Within DFT-r2SCAN, Pd$_{12}$NiMg$_{3}$ [P4/mmm, tetragonal] is found to have a Ni magnetic moment of 1.01 Bohr magnetons.